Simulation summary

At the HSE06 level, Ta incorporated on the Hf sublattice next to Sn incorporated on the Hf sublattice (Ta_Hf–Sn_Hf) in monoclinic HfO2 [P2_1/c] (remark: some electrons of Sn_Hf–Ta_Hf(-2) may be the host's own; some electrons of Sn_Hf–Ta_Hf(-3) may be the host's own) shows a transition level above valence band (-2/-3) of 5.56 eV and a transition level below conduction band (-2/-3) of 0.13 eV.
At the HSE06 level, B incorporated on the Mg sublattice (B_Mg) in periclase (MgO) (remark: shallow levels aren't counted) shows a highest stable charge of 1 e.
At the r2SCAN level, a neutral Mn vacancy (V_Mn) in Sn2Mn [I4/mcm] (Mn-rich chemical potentials) shows a formation energy of 0.77 eV.
At the r2SCAN level, the Cu2SrO4 (001) surface [I4_1/a] (top layer half a layer of Cu, then 2 O) shows an outer atoms move out from slab middle (Cu) of -0.71 Å.
At the HSE06 level, Si incorporated on the Ge sublattice next to N incorporated on the O sublattice (Si_Ge–N_O) in quartz-type GeO2 (remark: shallow levels aren't counted) shows a lowest stable charge of -1 e.
At the r²SCAN+rVV10 level, the TiPr3Sb5 (10-11) surface [P6_3/mcm] (top layer half a layer of PrSb, then Sb) shows a tensile surface stress averaged over directions of 0.7 N/m.
According to r2SCAN, the VTaO5 (101) surface [P4/n] (top layer O, then half a layer of O and O) has a surface energy of 0.80 J/m².
At the r²SCAN+rVV10 level, the orthorhombic TlI (001) surface (top layer TlI, then TlI, from the bulk band edges) shows an ionization energy of 5.63 eV. In the lab, TlI (Cmcm) shows an ionisation energy of 5.6 eV (photoelectric emission).
At the HSE06 level, a H interstitial (H_i) in pyrite-type SiN2 shows a transition level above valence band (+1/-1) of 2.55 eV and a transition level below conduction band (+1/-1) of 4.18 eV.
At the r²SCAN with HSE06 band edges level, F on O's site in BaMgTe2O7 [Ama2] (site 8c at 0.01 0.34 0.81, in the growth that favours it most) shows a formation energy with Fermi level at valence band top (charge +1) of -1.75 eV, a formation energy with Fermi level at valence band top (charge 0) of 1.25 eV and a formation energy with Fermi level at valence band top (charge -1) of 3.55 eV.
According to r2SCAN, a random alloy of Ca2Ge0.625Si0.375O4 [Pnma] has a mean nearest neighbour distances (Ge–O) of 1.77 Å and a mean nearest neighbour distances (Si–O) of 1.65 Å.
At the HSE06 level, antisite Al on the As sublattice (Al_As) in Al2Ca3As4 [C2/c] (8f (0.11, 0.33, 0.48)) shows a transition level above valence band (+2/+1) of 0.12 eV, a transition level below conduction band (+2/+1) of 1.61 eV, a transition level above valence band (+1/0) of 0.46 eV, a transition level below conduction band (+1/0) of 1.27 eV, a transition level above valence band (0/-1) of 0.58 eV and a transition level below conduction band (0/-1) of 1.15 eV.
According to r²SCAN+rVV10, MnPdO6 [P1] has a layer spacing in the crystal of 4.29 Å and a shortest contact between layers of 2.73 Å.
According to r²SCAN with HSE06 band edges, a Cu vacancy (V_Cu) in Cu2AgPS4 [Pmn2_1] has a transition level above valence band (0/-1) of 0.11 eV and a transition level below conduction band (0/-1) of 2.31 eV.
According to r²SCAN with HSE06 band edges, a Sr vacancy (V_Sr) in TaMgLaSrO6 [Pc] has an emission width at 300 K (electron capture at charge -1) of 0.69 eV.
At the r²SCAN with HSE06 band edges level, Ga incorporated on the Ge sublattice (Ga_Ge) in RhNbGe [F-43m] (in the growth environment that most promotes this defect) shows a formation energy with Fermi level at valence band top (charge 0) of 1.26 eV and a formation energy with Fermi level at valence band top (charge -1) of 1.27 eV.
At the r²SCAN+rVV10 level, NpS2Cl2 [C2/m] shows a magnetic moment of 0.00 μB per atom.
According to r²SCAN+rVV10 with HSE06 band edges, F incorporated on the S sublattice (F_S) in GaS [P-6m2] (2i site at (2/3, 1/3, 0.15), under the growth conditions most favorable for the defect) has a formation energy with Fermi level at valence band top (charge +1) of 0.56 eV, a formation energy with Fermi level at valence band top (charge 0) of 1.74 eV and a formation energy with Fermi level at valence band top (charge -1) of 3.08 eV.
At the r2SCAN level, the antiperovskite Na3OCl (110) surface (top layer half a layer of Na, then NaOCl) shows an outer atoms move out from slab middle (Na) of -0.61 Å.
At the HSE06 level, the RbSO2F (10-1) surface [P2_1/m] (top layer S, then 2 O, from the bulk band edges) shows an ionization energy of 7.41 eV.
At the r²SCAN with HSE06 band edges level, a Bi vacancy (V_Bi) in Bi2SrO6 [P-31m] shows a zero phonon line (electron capture at charge +3) of 1.74 eV, a relaxation energy (electron capture at charge +3) of 0.62 eV, a mean phonon energy (electron capture at charge +3) of 48 meV, a lower bound on the Huang Rhys factor (electron capture at charge +3) of 12.9, a classical barrier to nonradiative capture (electron capture at charge +3) of 0.50 eV and an emission peak if radiative (electron capture at charge +3) of 1.12 eV.
According to r2SCAN, the TaTiC2 (10-11) surface [R-3m] (top layer half a layer of Ti, then C) has a work function of 2.82 eV.
According to r²SCAN+rVV10, In2PbF4 [I4/mmm] has a layer electron affinity of 2.58 eV, a layer thickness between outermost nuclei of 5.85 Å, a layer strain when freed of -0.5 %, a layer spacing in the crystal of 7.85 Å and a shortest contact between layers of 3.54 Å.
At the r2SCAN level, the (001) surface of Ca2YW2O8(AsO4) [I41/a] (ending in 2 O over Ca, from the bulk band edges) shows an ionization energy of 7.68 eV.